optB88-vdW predicts that Sr2TiSnO6 (space group P4/mcc) has an energy difference ΔE with respect to the I4/m ordered configuration of 7.746 meV per atom.

PBEsol+U predicts that TiZrPb2O6 (space group P4/mcc, no. 124) (remark: doubtful: it includes the strain energy of another functional's geometry) has an energy difference ΔE with respect to the I4/m ordered configuration of 12.48 meV per atom.

LAK predicts that Sr2ZrSnO6 (space group P4/mcc) (remark: doubtful: it includes the strain energy of another functional's geometry) has an energy difference ΔE with respect to the I4/m ordered configuration of 7.605 meV per atom.

PW91 predicts that HfZrSr2O6 (space group P4/mbm, no. 127) (remark: doubtful: it includes the strain energy of another functional's geometry) has an energy difference ΔE with respect to the I4/m ordered configuration of -0.034 meV per atom.

PBE+U predicts that TiZrSr2O6 (space group P4/mbm, no. 127) (remark: doubtful: it includes the strain energy of another functional's geometry) has an energy difference ΔE with respect to the I4/m ordered configuration of 6.596 meV per atom.

HSE06 predicts that TaGaSr2O6 (space group P4/mbm, no. 127) (remark: doubtful: it includes the strain energy of another functional's geometry) has an energy difference ΔE with respect to the I4/m ordered configuration of 28.04 meV per atom.

PBEsol predicts that SnZrBa2O6 (space group P4/mmm, no. 123) (P4/mmm ordering, 67% unlike pairs) has an energy difference ΔE with respect to the I4/m ordered configuration of 8.076 meV per atom.

rSCAN predicts that TiHfSr2O6 (space group P4/mcc, no. 124) (remark: doubtful: it includes the strain energy of another functional's geometry) has an energy difference ΔE with respect to the I4/m ordered configuration of 8.600 meV per atom.

revPBE gives Sr2MgWO6 (space group P4/mcc) (remark: doubtful: it includes the strain energy of another functional's geometry) an energy difference ΔE with respect to the I4/m ordered configuration of 95.76 meV per atom.

r2SCAN gives NbRuPb2O6 (space group P4/mcc, no. 124) (remark: doubtful: it includes the strain energy of another functional's geometry) an energy difference ΔE with respect to the I4/m ordered configuration of 15.01 meV per atom.